Computed values

With HSE06 on r²SCAN geometries, we obtain for a Zn atom (bonded to 4 O at 1.89 to 1.99 Å) in amorphous GaZnO_x (Ga/Zn = 1/1) (pristine structure from quench run 3) (remark: such values missed their lab check; a learned potential made the glass) a ⁶⁷Zn quadrupolar coupling constant C_Q of -10.7 MHz. With ωB97M-V with measured sublimation enthalpies and rev-vdW-DF2's formation energy of the solid, we obtain for the reaction Ru(acac)3(g) + 2 AlH(CH3)2(g) → RuAl(s) + AlH2(acac)(g) + 2 CHCCCH(g) + 4 CO(g) + 7 H2(g) + 2 CH4(g) (acac: acetylacetonate) (remark: this method missed its lab check) a reaction enthalpy ΔH at T = 298 K of 8.49 eV. With HSE06 on r²SCAN geometries, we obtain for an O atom (bonded to 2 Ga and 1 Zn; 2.80 Å from the defect) at interstitial H (charge +1; as a hydroxyl; nearest metals Ga at 2.2 Å, Ga at 2.4 Å, Ga at 2.6 Å, Ga at 3.1 Å and Zn at 3.3 Å) in amorphous GaZnO_x (Ga/Zn = 2/1) (remark: such values missed their lab check; a learned potential made the glass) a ¹⁷O quadrupolar coupling constant C_Q of 4.33 MHz. With DD-RSH-CAM, we obtain for Cd on Si's site in HfSiO4 (I41/amd) (remark: this charge state isn't settled) a shortest Cd–O bond length, q = -2 of 1.98 Å, a displacement of Cd from the lattice site in charge state -2 of 0.10 Å, a shortest Cd–O bond length, q = -4 of 2.09 Å and a displacement of Cd from the lattice site in charge state -4 of 0.81 Å. Calculations on a Ga atom (bonded to 5 O; 3.24 Å from the defect) at an O vacancy with one H 2.8 Å away (charge -1; as H on metal; the missing O was bonded to 3 Ga; the metals nearest to the vacant site are Ga at 1.5 Å, Ga at 1.6 Å, Ga at 2.3 Å, Ga at 2.9 Å and Ga at 3.1 Å) in amorphous GaZnO_x (Ga/Zn = 5/1) with r2SCAN (remark: such values missed their lab check; a learned potential made the glass; metals trap two of the electrons) yield a ⁷¹Ga quadrupolar coupling constant C_Q of 19.3 MHz and an asymmetry parameter of the nuclear quadrupole interaction of 0.31. Calculations on an In atom (bonded to 5 O; to 6 O without the defect; 3.97 Å from the defect) at an O vacancy holding two H (charge 0; as two H on metals; the missing O was bonded to 1 In, 2 Ga and 1 Zn; nearest metals Ga at 2.0 Å, Ga at 2.2 Å, In at 2.3 Å, Zn at 2.8 Å and Ga at 3.4 Å) in amorphous indium gallium zinc oxide with an atomic ratio of In:Ga:Zn = 2:3:1 with LAK on r²SCAN geometries (remark: such values missed their lab check, which had only other elements; a learned potential made the glass; the sign means little, as η is near 1) yield a ¹¹⁵In quadrupole coupling C_Q (eQV_zz/h) of 292 MHz. Calculations on Mg on Al's site next to Si on Al's site in theta-Al2O3 (C2/m) (charge +1, spin 1/2, on the Al site with 4 O at a mean 1.77 Å and the Al site with 6 O at a mean 1.93 Å, about C1 symmetry, nucleus: Al with 6 O at 1.87 to 1.96 Å, 1.96 Å from the atom with the most spin) with HSE06 (remark: HSE06, which gave the structure, may spread the hole too far; the isotropic part lacks core polarization) yield a ²⁷Al Fermi contact coupling A_iso of -15.6 MHz and a ²⁷Al anisotropic hyperfine constant b (A∥ = a + 2b) of 1.06 MHz. Calculations on brittle cleavage along a (100) sheet of Ir solutes occupying Ti lattice sites in TiN (Fm-3m) (Ir sheet, 2.79 per nm² or 1 per 4 primitive cells of the plane, charge-balanced cell, cut between atomic planes 2.12 Å apart, Ti and N outermost on either side, post-cleavage relaxed surface with Ir) with r2SCAN yield a net Bader charge of iridium of 0.53 e, a shortest Ir-N interatomic distance of 2.166 Å and a z(Ir) − z(topmost host atom) of 0.02 Å. Calculations on the band of the antisymmetric Hf-N stretch of N bonded to two C and Hf (mixed with the rock of CH3 bonded to N; symmetric N-C stretch of CH3 bonded to N; one mode per cell) at the reacting site after the step O-H* + HfCp(NMe2)3 → O-Hf(NMe2)3* + CpH on α-cristobalite SiO2(101) with 4.9 single silanols per nm² (1.6 nm² cell) with rev-vdW-DF2 (remark: such values missed their lab check in r2SCAN+rVV10; the product may have lower forms) yield a harmonic vibrational wavenumber ν̃ of 517 1/cm. Calculations on a C atom (in C8H25N4Sn; bonded to 3 H and N; one of 8 alike) of reacted Sn(NMe2)4 (turned into C8H25N4Sn (with H from the slab, on Hf and O)) on hydroxyl-covered monoclinic HfO2(001) with a bridging OH density of 7.6 × 10¹⁴ cm⁻² (adsorbed at an areal density of 0.95/nm²) with r²SCAN ΔSCF on r²SCAN+rVV10 geometries (remark: not checked against measurements; other products may be lower) yield a C 1s core-electron binding energy shift (ΔCEBE) relative to C attached to 3 H and one N in gaseous Sn(N(CH3)2)4 of -0.04 eV, an initial-state component of the C 1s chemical shift with respect to C with one N and 3 H neighbours in tetrakis(dimethylamido)tin(IV) vapour of 0.84 eV and a final-state effect in the C 1s core-level binding energy shift with respect to C coordinated to 3 H and N in gas-phase TDMASn of -0.88 eV. With r2SCAN, we obtain for an As vacancy with added F near the interface of Al2O3 on cation-terminated In0.5Ga0.5As(001) (2.0 Å into the In0.5Ga0.5As from interface 1, the upper cation-terminated (001) face of In0.5Ga0.5As against Al2O3) (remark: one site in one model; includes a wider rearrangement of the stack; not checked against measurements) a ΔE(passivation) with F2 molecules as the source or sink of atoms, for ε_F at midgap in In0.5Ga0.5As (negative values exothermic) of -3.78 eV and a reaction energy of passivation by HF with 1/2 H2 released (negative if exothermic), E_F at mid-gap of In0.5Ga0.5As of -0.97 eV. Calculations on gaseous Mg(EtCp)(OH)⁻ (doublet, anion of: (ethylcyclopentadienyl)(hydroxo)magnesium) with ωB97X-D3(BJ) (remark: the ion is at best metastable) yield a shortest Mg–C bond length (central atom to ligand) of 2.422 Å, a longest Mg(center)–C(ligand) distance of 2.458 Å, a Mg–O distance of 1.886 Å and a EtCp-Mg-O angle of 126 degrees. With binary-encounter-Bethe (BEB) theory on Hartree-Fock orbitals with an ωB97M-V threshold, we obtain for gaseous GaMe2(O2CH) (name: (formato)dimethylgallium) (remark: this method missed its lab check) a σ_max (total electron-impact ionization) of 12.8 Å². Calculations on the third transition state in the aqueous cleavage of the Ge-O bond of Ge(OH)3-OGe(OH)3 (a cluster model of GeO2) by H3PO4 (1 further explicit water, etchant at 1 mol/L, associative path; at this point: 2 H transfers) with ωB97M-V/SMD//B3LYP-D4 yield a Wiberg bond order (WBO) of the germanium–oxygen bond to the leaving group of 0.58, a partial charge on the central Ge from IAO population analysis of 1.75 e and an IAO charge on the leaving O of -0.82 e. With ωB97M-V/SMD//B3LYP-D4, we obtain for the oxidation by aqueous H2O2 plus F⁻ anion of the Si-Si back bond of Si(OH)2-Si on an edge of an H-capped Si10 cluster ((100) model) (nonconcerted oxidation, 3 additional explicit H₂O, 1 M preformed etchant complex) (remark: this method missed its lab check) a product-complex free energy at 25 °C, referenced to the free reactants of -513.1 kJ mol⁻¹. With CCSD(T) with a fixed core hole on r²SCAN+rVV10 geometries, we obtain for a C atom (bonded to 2 H, C and S; one of 2 alike) of gaseous diethyl sulfide (Et2S) (isolated-molecule calculation) a C 1s binding energy shift relative to C bonded to 4 H in gas-phase CH4 of 0.18 eV.